{"compound": "ruthenium aluminide", "space_group": "No. 221", "system": "Cl randomly substituted for Ru, concentration 24% on the ruthenium sublattice, 11.8 per 100 sites overall", "method": "PBEsol", "remark": "the lattice partly rebuilt itself on relaxing", "closest Cl···Cl contact [angstrom]": 2.77, "shortest Cl–Ru distance [angstrom]": 2.35, "shortest Cl–Al distance [angstrom]": 2.23, "closest Ru···Ru contact [angstrom]": 2.82, "shortest Ru–Al distance [angstrom]": 2.36, "closest Al···Al contact [angstrom]": 2.50}
{"compound": "ditungsten nitride", "space_group": "No. 141", "system": "Cl randomly substituted for N, concentration 19% on the nitrogen sublattice, 6.2 per 100 sites overall", "method": "PBEsol", "remark": "the lattice partly rebuilt itself on relaxing; a cell changed shape, which a film might not allow; not fully relaxed", "closest Cl···Cl contact [angstrom]": 2.55, "shortest Cl–N distance [angstrom]": 2.48, "shortest Cl–W distance [angstrom]": 2.27, "closest N···N contact [angstrom]": 2.60, "shortest N–W distance [angstrom]": 1.95, "closest W···W contact [angstrom]": 2.45}